DFT results

At the PBEsol level, the Hf(Sn)⁰ defect in HfZrSn intermetallic (space group Pnma, No. 62) (24-atom cell) shows a DOS within ~0.4 eV of E_F of 0.833 states/eV per atom.
At the r²SCAN level, the (11-20) facet of strontium lanthanum phosphide (SrLa₂P) (space group R3m, No. 160) (8.1 Å film) shows an E_surf of 0.72 J/m².
According to PET-MAD-S 1.6 (machine-learned potential), Na₅AuBr₃Cl (space group Cm, No. 8) has a ΔE_f of -1.57 eV/atom.
At the PET-OMat-S (machine-learned potential) level, the (110) facet of RuCoCu₂ intermetallic (space group P4/mmm, No. 123) (8.8 Å film) shows an E_surf of 1.95 J/m².
At the PBEsol level, Y2IrNi3Ga4 (space group P-4m2) shows a DOS within ~0.4 eV of E_F of 0.611 states/eV per atom.
According to HSE06, Ag₃AuIn₈ intermetallic (space group P422, No. 89) has a ΔE_f of -0.09 eV/atom.
At the MS0 level, the Nb(Cd) defect in cadmium telluride (CdTe) (6.25% Nb) (remark: doubtful: the moment doesn't fit the electron count, so bands are partly filled on this k-mesh) shows a cell spin magnetic moment of 2.751 Bohr magnetons and a largest atomic spin magnetic moment of 1.725 Bohr magnetons.
At the r2SCAN+D3(BJ) level, a sheet of BSe (space group Fmm2) (4 layers) shows a cleavage energy of 0.29 J/m².